First-principles data

Compound; Space group; System; Functional; Work function [eV]
AlNiPt2Co2; No. 12; (010) surface plane, 3.7 Å thick film; vdW-DF-cx; 4.84
In3Yb; -; (111)-cut slab, roughly 8 angstroms thick; DFT-r2SCAN; 3.76
FeIr2Rh; -; (100) film, about 8 Å thick ({110} on the underlying tetragonal axes), with Co for the outermost Fe; DFT-PBEsol; 5.29
CuV9; No. 65; (010) surface plane, 4.0 Å thick film; HSE03; 4.40
InNbTa; No. 107; (100) surface plane, 8.7 Å thick film; DFT-PBEsol; 3.85
GaIn2Te3; No. 12; (100) surface plane, 6.4 Å thick film; DFT-r2SCAN; 4.69
BaLaAl2Ge2; P-3m1; (11-20) surface, 4.3 Å film; r2SCAN+SOC; 3.48
ZrSc5Sb6; No. 12; (010) surface plane, 12.3 Å thick film; DFT-HSE06; 3.89
V2TiSi6; No. 21; (001) surface plane, 6.4 Å thick film; DFT-PBEsol; 4.25
AlPt2MgCa; -; (100)-cut slab, roughly 10 angstroms thick; vdW-DF3-opt1; 3.90
V5Se2S2; No. 12; (001) surface plane, 12.9 Å thick film; DFT-HSE06; 3.77
Ta2N; P-31m; (10-11) surface, 13.4 Å film; DFT-PBEsol; 3.72
ZnRh5Mo4; No. 123; (110) surface plane, 5.8 Å thick film; DFT-r2SCAN; 4.58
Al3NiY3Ge2; No. 189; (10-10) surface plane, 11.9 Å thick film; DFT-PBEsol; 3.11
Ni6Sc2Si; No. 164; (0001) surface plane, 15.9 Å thick film; SG4; 4.55
Ni3Sr2; No. 164; (11-20) surface plane, 8.1 Å thick film; DFT-PBEsol; 2.93